Task: estimate the r2SCAN+rVV10 result for tricarbonyl(trimethylenemethane)ruthenium adsorbed on a full inhibitor layer of dichlorodimethylsilane (bound by SiMe2Cl2 → SiC2H6Cl* + Cl*; 1.7 per nm²) on clean (100)-oriented TiN surface (1.78 nm² supercell) (remark: its electronic state is in doubt).
Answer: minimum O(molecule)–Ti(surface) distance 2.26 angstrom, height of the precursor Ru atom above the topmost heavy atom of the undisturbed layer 2.0 angstrom and net charge of the adsorbed molecule by Bader charge analysis -0.04 e